Computed values

Q: What does r²SCAN give for tetragonal TiMnIr2 (No. 123)?
A: The computed band gap with spin-orbit coupling is 0.00 eV.

Q: What does r²SCAN give for hexagonal Y3FeAl3Sn2 (No. 189)?
A: The computed band gap with spin-orbit coupling is 0.00 eV.

Q: What does HSE give for rhombohedral LaTaN2 (No. 166)?
A: The computed band gap with spin-orbit coupling is 0.00 eV.

Q: What does r²SCAN give for tetragonal Sc5Rh2Pt (No. 140)?
A: The computed band gap with spin-orbit coupling is 0.00 eV.

Task: estimate the HSE result for monoclinic Ge5As2Te8 (No. 12).
Answer: computed band gap with spin-orbit coupling 0.00 eV

Task: estimate the HSE result for hexagonal Ni2SbTe2 (No. 194).
Answer: computed band gap with spin-orbit coupling 0.00 eV

Q: What does r²SCAN give for monoclinic Ti4Ta2Ga3C3 (No. 15)?
A: The computed band gap with spin-orbit coupling is 0.00 eV.

Task: estimate the r²SCAN result for monoclinic PdAu3Al (No. 12).
Answer: computed band gap with spin-orbit coupling 0.00 eV